crystal & space group & case & functional & remark & result \\
\hline
(010) VWSi4 surface & Cmmm, no. 65 & 15.6 Å thin film & PBE+rVV10L & doubtful: it includes the strain energy of another functional's geometry & E_surf 2.65 J m⁻² \\
(110) CsKF2 surface & P4/mmm, no. 123 & 11.7 Å thin film & DFT-PBE & - & electron affinity (EA) 0.79 eV \\